DFT results

crystal  symmetry  case  method  remark  result
Co2 Cu4 Pt1  P1  -  EAM (force field)  -  transverse speed of sound in a polycrystal 2.249 km/s; elastic Debye temperature 332.0 K
chalcopyrite ZnSnP<sub>2</sub>  -  tantalum at the zinc position (TaZn), 1 in 8  HSE06  doubtful  net spin moment of the cell 1 μB; largest spin moment on one atom 0.465 μB
In3 Ir1  P4<sub>2</sub>/mnm  thallium at the indium position (TlIn) (2-fold site), 1 in 24  LDA  -  density of states within about 0.4 eV of the Fermi level 0.339 states/eV per atom
Ti1 Zn3  P6<sub>3</sub>/mmc  (0001) slab, 8.5 Å film  LDA  -  calculated band gap 0.00 eV
Ru1 Ta8  I4/mmm  (110) slab, 6.9 Å film  MACE-MPA-0 (machine-learned potential)  -  surface energy 2.55 J/m2
Cu1 Ga1 Mn1 S2 Se1  P1  -  GW (G₀W₀@r²SCAN)  not the ground state  calculated band gap 1.24 eV
Au1 Ga2 Ir1 La1  P4/nmm  (100) slab, 4.3 Å film  vdW-DF-C09  doubtful: it includes the strain energy of another functional's geometry  surface energy 1.41 J/m2
LuScS2Br2  -  neutral Lu vacancy in a sheet, 36-atom cell  PBEsol  doubtful: the moment doesn't fit the electron count, so bands are partly filled on this k-mesh  net spin moment of the cell 2 μB; largest spin moment on one atom 0.468 μB
Al3 As2 In1 P2  Amm2  neutral vacancy on the arsenic sublattice (VAs) (next to 2 Al and 2 In), 32-atom cell, from the pure elements  HSE06  doubtful: it includes the strain energy of another functional's geometry  formation energy 3.03 eV
Mn3 Ni1  I4/mmm  (100) slab, 3.5 Å film  PBEsol  -  largest spin moment on one atom 3.748 μB
Ag3 Ba2 Pd1 Sb4  P-4m2  neutral hydrogen in an interstitial position (H<sub>i</sub>), 30-atom cell, from the pure elements  OFR2  doubtful: it includes the strain energy of another functional's geometry  formation energy 0.21 eV
Ba1 F6 Ni1 Sr1  P3m1  -  LDA+U  -  magnetic moment 0.22 μB/atom
Ag1 In1 Zr6  Pm-3  neutral vacancy on the zirconium sublattice (VZr), 32-atom cell  r2SCAN  -  density of states within about 0.4 eV of the Fermi level 1.022 states/eV per atom
Al6 Co3 Ni2 Rh1  C2/m  (001) slab, 6.1 Å film  r2SCAN  -  density of states within about 0.2 eV of the Fermi level 0.407 states/eV per atom; spin polarisation near the Fermi level 1.89 %; largest spin moment on one atom 1.216 μB
Ni1 Zn3 Zr1  P-1  aluminum at the zinc position (AlZn) (6-fold site), 1 in 18  r2SCAN  -  lattice constant a 4.006 Å; lattice constant b 5.954 Å; lattice constant c 6.436 Å; mean distance from the doped site to its 6 nearest neighbours 2.578 Å; change in volume per atom 0.257 %
Al3 Cu2 Y1  P6/mmm  calcium at the yttrium position (CaY), 1 in 6  PBEsol  -  density of states within about 0.4 eV of the Fermi level 0.272 states/eV per atom